{"compound": "zinc-blende InP", "space_group": "F-43m", "system": "As on In's site, in its lowest form at each charge", "method": "HSE", "ε(+2/+1) − E_VBM at ΔV/V = -1.5% (hydrostatic) [eV]": 0.636, "ε(+2/+1) − E_VBM at ΔV/V = +1.5% (hydrostatic) [eV]": 0.611, "Fermi level above EV at which the stable charge state changes between +2 and +1, with -2% biaxial strain in the (001) plane [eV]": 0.560, "Fermi level above EV at which the stable charge state changes between +2 and +1, with +2% biaxial strain in the (001) plane [eV]": 0.479, "CTL (+2/+1) referenced to the valence band edge at -1% strain, uniaxial loading along [110] [eV]": 0.572, "CTL (+2/+1) referenced to the valence band edge at +1% strain, uniaxial loading along [110] [eV]": 0.583}
{"compound": "4H-carborundum", "space_group": "No. 186", "system": "carbon vacancy (VC), ground-state structure at each charge state q", "method": "HSE", "remark": "not checked against measurements", "ε(+1/0) − E_VBM at ΔV/V = -1.5% (hydrostatic) [eV]": 1.737, "ε(+1/0) − E_VBM at ΔV/V = +1.5% (hydrostatic) [eV]": 1.776, "Fermi level above EV at which the stable charge state changes between +1 and 0, with +2% biaxial strain in the (001) plane [eV]": 1.720, "thermodynamic transition level (+1/0) relative to the valence band maximum, uniaxial stress along [100] giving -1% strain, energetically preferred orientation [eV]": 1.615, "thermodynamic transition level (+1/0) relative to the valence band maximum, uniaxial stress along [100] giving +1% strain, energetically preferred orientation [eV]": 1.697}
{"compound": "wurtzite aluminium nitride", "space_group": "No. 186", "system": "vacancy–zirconium defect pair (VN–ZrAl), ground-state structure at each charge state q", "method": "HSE", "remark": "not checked against measurements", "ε(+1/0) − E_VBM at ΔV/V = -1.5% (hydrostatic) [eV]": 3.293, "ε(+1/0) − E_VBM at ΔV/V = +1.5% (hydrostatic) [eV]": 3.269, "Fermi level above EV at which the stable charge state changes between +1 and 0, with -2% biaxial strain in the (001) plane [eV]": 3.518, "Fermi level above EV at which the stable charge state changes between +1 and 0, with +2% biaxial strain in the (001) plane [eV]": 3.048, "thermodynamic transition level (+1/0) relative to the valence band maximum, uniaxial stress along [100] giving -1% strain, energetically preferred orientation [eV]": 3.338, "thermodynamic transition level (+1/0) relative to the valence band maximum, uniaxial stress along [100] giving +1% strain, energetically preferred orientation [eV]": 3.211}
{"compound": "diamond (carbon)", "system": "carbon–nitrogen defect pair (C_i–N_C), ground-state structure at each charge state q", "method": "HSE", "ε(0/-1) − E_VBM at ΔV/V = -1.5% (hydrostatic) [eV]": 4.024, "ε(0/-1) − E_VBM at ΔV/V = +1.5% (hydrostatic) [eV]": 4.009, "(0/-1) transition level above the valence band maximum under -2% biaxial (001) in-plane strain, for the lowest-energy orientation [eV]": 3.777, "(0/-1) transition level above the valence band maximum under +2% biaxial (001) in-plane strain, for the lowest-energy orientation [eV]": 3.702, "thermodynamic transition level (0/-1) relative to the valence band maximum, uniaxial stress along [110] giving -1% strain, energetically preferred orientation [eV]": 3.927, "thermodynamic transition level (0/-1) relative to the valence band maximum, uniaxial stress along [110] giving +1% strain, energetically preferred orientation [eV]": 3.936}
{"compound": "α-aluminum(III) oxide", "system": "hafnium substituting for aluminum (HfAl), ground-state structure at each charge state q", "method": "HSE", "remark": "the supercell may bias an open shell's anisotropy; not checked against measurements", "ε(0/-1) − E_VBM at ΔV/V = -1.5% (hydrostatic) [eV]": 7.589, "ε(0/-1) − E_VBM at ΔV/V = +1.5% (hydrostatic) [eV]": 7.313, "Fermi level above EV at which the stable charge state changes between 0 and -1, with -2% biaxial strain in the (001) plane [eV]": 7.709, "Fermi level above EV at which the stable charge state changes between 0 and -1, with +2% biaxial strain in the (001) plane [eV]": 6.994, "CTL (0/-1) referenced to the valence band edge at -1% strain, uniaxial loading along [100] [eV]": 7.516, "CTL (0/-1) referenced to the valence band edge at +1% strain, uniaxial loading along [100] [eV]": 7.372}
{"compound": "HfZrO4", "space_group": "Pc", "system": "C on O's site next to a vacancy of O, an ordered alloy, in its lowest form at each charge", "method": "HSE", "remark": "its two charges lie on unlike sites or axes; not checked against measurements", "ε(0/-2) − E_VBM at ΔV/V = -1.5% (hydrostatic) [eV]": 4.454, "ε(0/-2) − E_VBM at ΔV/V = +1.5% (hydrostatic) [eV]": 4.410, "Fermi level above EV at which the stable charge state changes between 0 and -2, with -2% biaxial strain in the (001) plane [eV]": 4.579, "Fermi level above EV at which the stable charge state changes between 0 and -2, with +2% biaxial strain in the (001) plane [eV]": 4.299, "CTL (0/-2) referenced to the valence band edge at -1% strain, uniaxial loading along [100] [eV]": 4.472, "CTL (0/-2) referenced to the valence band edge at +1% strain, uniaxial loading along [100] [eV]": 4.390}
{"compound": "α-quartz silicon(IV) oxide", "space_group": "No. 154", "system": "interstitial boron (B_i), ground-state structure at each charge state q", "method": "HSE", "remark": "not checked against measurements", "ε(+1/-1) − E_VBM at ΔV/V = -1.5% (hydrostatic) [eV]": 4.748, "ε(+1/-1) − E_VBM at ΔV/V = +1.5% (hydrostatic) [eV]": 4.724, "Fermi level above EV at which the stable charge state changes between +1 and -1, with -2% biaxial strain in the (001) plane [eV]": 4.826, "thermodynamic transition level (+1/-1) relative to the valence band maximum, uniaxial stress along [100] giving -1% strain, energetically preferred orientation [eV]": 4.767, "thermodynamic transition level (+1/-1) relative to the valence band maximum, uniaxial stress along [100] giving +1% strain, energetically preferred orientation [eV]": 4.750}
{"compound": "InGaZnO4 (indium gallium zinc oxide)", "space_group": "No. 10", "system": "oxygen–tungsten defect pair (O_i–W_In), cation-ordered structure, lowest-energy configuration for each charge state", "method": "HSE", "remark": "not checked against measurements", "ε(+3/+1) − E_VBM at ΔV/V = -1.5% (hydrostatic) [eV]": 1.426, "ε(+3/+1) − E_VBM at ΔV/V = +1.5% (hydrostatic) [eV]": 1.531, "Fermi level above EV at which the stable charge state changes between +3 and +1, with -2% biaxial strain in the (001) plane [eV]": 1.678, "Fermi level above EV at which the stable charge state changes between +3 and +1, with +2% biaxial strain in the (001) plane [eV]": 1.333, "CTL (+3/+1) referenced to the valence band edge at -1% strain, uniaxial loading along [100] [eV]": 1.510, "CTL (+3/+1) referenced to the valence band edge at +1% strain, uniaxial loading along [100] [eV]": 1.451}
{"compound": "HfSiO4", "space_group": "I41/amd", "system": "vacancy of O next to a vacancy of O, in its lowest form at each charge", "method": "HSE", "remark": "its two charges lie on unlike sites or axes; not checked against measurements", "ε(+4/+2) − E_VBM at ΔV/V = -1.5% (hydrostatic) [eV]": 3.287, "ε(+4/+2) − E_VBM at ΔV/V = +1.5% (hydrostatic) [eV]": 3.405, "Fermi level above EV at which the stable charge state changes between +4 and +2, with +2% biaxial strain in the (001) plane [eV]": 3.397, "thermodynamic transition level (+4/+2) relative to the valence band maximum, uniaxial stress along [100] giving -1% strain, energetically preferred orientation [eV]": 3.300, "thermodynamic transition level (+4/+2) relative to the valence band maximum, uniaxial stress along [100] giving +1% strain, energetically preferred orientation [eV]": 3.330}
{"compound": "monoclinic hafnium(IV) oxide", "space_group": "No. 14", "system": "silicon–carbon defect pair (SiHf–CO), ground-state structure at each charge state q", "method": "HSE", "remark": "the supercell may bias an open shell's anisotropy; not checked against measurements", "ε(+3/+2) − E_VBM at ΔV/V = -1.5% (hydrostatic) [eV]": 2.622, "ε(+3/+2) − E_VBM at ΔV/V = +1.5% (hydrostatic) [eV]": 2.738, "Fermi level above EV at which the stable charge state changes between +3 and +2, with -2% biaxial strain in the (001) plane [eV]": 2.698, "Fermi level above EV at which the stable charge state changes between +3 and +2, with +2% biaxial strain in the (001) plane [eV]": 2.694, "CTL (+3/+2) referenced to the valence band edge at -1% strain, uniaxial loading along [100] [eV]": 2.704, "CTL (+3/+2) referenced to the valence band edge at +1% strain, uniaxial loading along [100] [eV]": 2.644}
{"compound": "diamond cubic Si", "space_group": "Fd-3m", "system": "As on Si's site next to As on Si's site, in its lowest form at each charge", "method": "HSE", "remark": "the pair may not be bound", "ε(+2/+1) − E_VBM at ΔV/V = -1.5% (hydrostatic) [eV]": 0.545, "ε(+2/+1) − E_VBM at ΔV/V = +1.5% (hydrostatic) [eV]": 0.534, "(+2/+1) transition level above the valence band maximum under -2% biaxial (001) in-plane strain, for the lowest-energy orientation [eV]": 0.431, "(+2/+1) transition level above the valence band maximum under +2% biaxial (001) in-plane strain, for the lowest-energy orientation [eV]": 0.342, "thermodynamic transition level (+2/+1) relative to the valence band maximum, uniaxial stress along [110] giving -1% strain, energetically preferred orientation [eV]": 0.438, "thermodynamic transition level (+2/+1) relative to the valence band maximum, uniaxial stress along [110] giving +1% strain, energetically preferred orientation [eV]": 0.462}
{"compound": "rutile GeO2", "space_group": "P42/mnm", "system": "Ni on Ge's site, in its lowest form at each charge", "method": "HSE", "remark": "the supercell may bias an open shell's anisotropy; not checked against measurements", "ε(-1/-2) − E_VBM at ΔV/V = -1.5% (hydrostatic) [eV]": 2.349, "ε(-1/-2) − E_VBM at ΔV/V = +1.5% (hydrostatic) [eV]": 2.150, "Fermi level above EV at which the stable charge state changes between -1 and -2, with -2% biaxial strain in the (001) plane [eV]": 2.341, "Fermi level above EV at which the stable charge state changes between -1 and -2, with +2% biaxial strain in the (001) plane [eV]": 2.181, "CTL (-1/-2) referenced to the valence band edge at -1% strain, uniaxial loading along [100] [eV]": 2.266, "CTL (-1/-2) referenced to the valence band edge at +1% strain, uniaxial loading along [100] [eV]": 2.243}
{"compound": "diamond-cubic germanium", "space_group": "No. 227", "system": "substitutional manganese atom (MnGe), ground-state structure at each charge state q", "method": "HSE", "ε(-1/-2) − E_VBM at ΔV/V = -1.5% (hydrostatic) [eV]": 0.374, "ε(-1/-2) − E_VBM at ΔV/V = +1.5% (hydrostatic) [eV]": 0.340, "(-1/-2) transition level above the valence band maximum under -2% biaxial (001) in-plane strain, for the lowest-energy orientation [eV]": 0.374, "(-1/-2) transition level above the valence band maximum under +2% biaxial (001) in-plane strain, for the lowest-energy orientation [eV]": 0.266, "thermodynamic transition level (-1/-2) relative to the valence band maximum, uniaxial stress along [110] giving +1% strain, energetically preferred orientation [eV]": 0.332}
{"compound": "wurtzite zinc monoxide", "space_group": "No. 186", "system": "arsenic substituting for oxygen (AsO), ground-state structure at each charge state q", "method": "HSE", "remark": "not checked against measurements", "ε(0/-1) − E_VBM at ΔV/V = -1.5% (hydrostatic) [eV]": 1.999, "ε(0/-1) − E_VBM at ΔV/V = +1.5% (hydrostatic) [eV]": 2.006, "Fermi level above EV at which the stable charge state changes between 0 and -1, with -2% biaxial strain in the (001) plane [eV]": 2.048, "Fermi level above EV at which the stable charge state changes between 0 and -1, with +2% biaxial strain in the (001) plane [eV]": 2.089, "thermodynamic transition level (0/-1) relative to the valence band maximum, uniaxial stress along [100] giving -1% strain, energetically preferred orientation [eV]": 2.022, "thermodynamic transition level (0/-1) relative to the valence band maximum, uniaxial stress along [100] giving +1% strain, energetically preferred orientation [eV]": 2.005}
{"compound": "sinoite (disilicon dinitride oxide)", "system": "aluminum substituting for silicon (AlSi), ground-state structure at each charge state q", "method": "HSE", "remark": "the supercell may bias an open shell's anisotropy; not checked against measurements", "ε(+1/0) − E_VBM at ΔV/V = -1.5% (hydrostatic) [eV]": 0.068, "ε(+1/0) − E_VBM at ΔV/V = +1.5% (hydrostatic) [eV]": 0.028, "Fermi level above EV at which the stable charge state changes between +1 and 0, with -2% biaxial strain in the (001) plane [eV]": 0.141, "Fermi level above EV at which the stable charge state changes between +1 and 0, with +2% biaxial strain in the (001) plane [eV]": 0.017, "CTL (+1/0) referenced to the valence band edge at -1% strain, uniaxial loading along [100] [eV]": 0.062, "CTL (+1/0) referenced to the valence band edge at +1% strain, uniaxial loading along [100] [eV]": 0.028}
{"compound": "wurtzite GaN", "space_group": "P63mc", "system": "Ru on Ga's site, in its lowest form at each charge", "method": "HSE", "remark": "the spin is unsure; not checked against measurements", "ε(0/-1) − E_VBM at ΔV/V = -1.5% (hydrostatic) [eV]": 3.077, "ε(0/-1) − E_VBM at ΔV/V = +1.5% (hydrostatic) [eV]": 2.934, "Fermi level above EV at which the stable charge state changes between 0 and -1, with -2% biaxial strain in the (001) plane [eV]": 2.942, "Fermi level above EV at which the stable charge state changes between 0 and -1, with +2% biaxial strain in the (001) plane [eV]": 2.883, "thermodynamic transition level (0/-1) relative to the valence band maximum, uniaxial stress along [100] giving -1% strain, energetically preferred orientation [eV]": 2.984, "thermodynamic transition level (0/-1) relative to the valence band maximum, uniaxial stress along [100] giving +1% strain, energetically preferred orientation [eV]": 3.008}
{"compound": "beta-trisilicon tetranitride", "space_group": "No. 176", "system": "manganese substituting for silicon (MnSi), ground-state structure at each charge state q", "method": "HSE", "remark": "the supercell may bias an open shell's anisotropy; not checked against measurements", "ε(-1/-2) − E_VBM at ΔV/V = -1.5% (hydrostatic) [eV]": 3.012, "ε(-1/-2) − E_VBM at ΔV/V = +1.5% (hydrostatic) [eV]": 2.811, "Fermi level above EV at which the stable charge state changes between -1 and -2, with -2% biaxial strain in the (001) plane [eV]": 3.110, "Fermi level above EV at which the stable charge state changes between -1 and -2, with +2% biaxial strain in the (001) plane [eV]": 2.690, "thermodynamic transition level (-1/-2) relative to the valence band maximum, uniaxial stress along [100] giving -1% strain, energetically preferred orientation [eV]": 2.944, "thermodynamic transition level (-1/-2) relative to the valence band maximum, uniaxial stress along [100] giving +1% strain, energetically preferred orientation [eV]": 2.878}
{"compound": "bixbyite yttrium sesquioxide", "system": "hafnium substituting for yttrium (HfY), ground-state structure at each charge state q", "method": "HSE", "remark": "the supercell may bias an open shell's anisotropy; its two charges lie on unlike sites or axes; not checked against measurements", "ε(0/-1) − E_VBM at ΔV/V = -1.5% (hydrostatic) [eV]": 5.544, "ε(0/-1) − E_VBM at ΔV/V = +1.5% (hydrostatic) [eV]": 5.416, "(0/-1) transition level above the valence band maximum under -2% biaxial (001) in-plane strain, for the lowest-energy orientation [eV]": 5.533, "(0/-1) transition level above the valence band maximum under +2% biaxial (001) in-plane strain, for the lowest-energy orientation [eV]": 5.311, "thermodynamic transition level (0/-1) relative to the valence band maximum, uniaxial stress along [110] giving -1% strain, energetically preferred orientation [eV]": 5.476, "thermodynamic transition level (0/-1) relative to the valence band maximum, uniaxial stress along [110] giving +1% strain, energetically preferred orientation [eV]": 5.440}